Simulation summary

We ran PBEsol on r²SCAN geometries on a Sn-on-Ta substitution in TaN (tantalum nitride) in P-6m2, #187 (rich limits set by the pure elements or spontaneous vacancies, ignoring other compounds) (remark: not checked against measurements) and found that its dissolution energy of Sn from bulk Sn (Ta-rich) is 5.12 eV and its dissolution energy of Sn from bulk Sn (N-rich) is 2.45 eV. When a Pd-on-Zr substitution in ZrSi2 (zirconium disilicide) in Cmcm, #63 (rich limits set by the pure elements or spontaneous vacancies, ignoring other compounds) is calculated with optB86b-vdW on r²SCAN geometries (remark: not checked against measurements), the dissolution energy of Pd from bulk Pd (Zr-rich) is 2.59 eV and the dissolution energy of Pd from bulk Pd (Si-rich) is 0.58 eV. When Mn on N's site in Nb2N in P-31m (the lowest of the inequivalent sites, rich limits set by the pure elements or spontaneous vacancies, ignoring other compounds) is calculated with RPBE on r²SCAN geometries (remark: not checked against measurements), the dissolution energy of Mn from bulk Mn (Nb-rich) is 3.23 eV and the dissolution energy of Mn from bulk Mn (N-rich) is 5.67 eV. When a Zn-on-Ru substitution in Al3Ru2 in I4/mmm, #139 (rich limits set by the pure elements or spontaneous vacancies, ignoring other compounds) is calculated with PBEsol on r²SCAN geometries (remark: not checked against measurements), the dissolution energy of Zn from bulk Zn (Ru-rich) is 1.48 eV and the dissolution energy of Zn from bulk Zn (Al-rich) is -0.20 eV.